{"formula": "Mg3TeO6", "sg": "R3", "xc": "r2SCAN", "calculated density [g cm⁻³]": 4.65, "decomposition energy (negative if stable) [meV/atom]": 10, "atomization energy per atom [eV atom⁻¹]": 4.77, "observed": "Mg3TeO6 (R-3): density 4.45 g/cm³ (single crystal, X-ray density, X-ray diffraction)"}